First-principles data

Formula & Space group & measured & Functional & Density ρ [g cm⁻³] & Decomposition energy ΔE$_d$ (compound minus competing phases) [meV atom⁻¹] \\
\hline
MoCl4 & P-31m & MoCl4 (phase not stated): density = 3.2 g/cm³ & r²SCAN+U+rVV10 & 3.14 & 5 \\